Computed values

DFT-r2SCAN run on La6Mg5Zn (Cmmm) finished: mean Bader effective charge Q_B of La = 0.70 e, mean Bader effective charge Q_B of Mg = -0.57 e, mean Bader effective charge Q_B of Zn = -1.38 e
DFT-r2SCAN run on plutonium gold aluminum silicide Pu₂Au₃Al₄Si₂ (Cmmm) finished: atomic volume = 19.4 Å^3/atom